Simulation summary

(11-20)-oriented Ga3PAsSb surface (P3m1), 6.1 Å film by HSEsol → CBM depth below vacuum 4.71 eV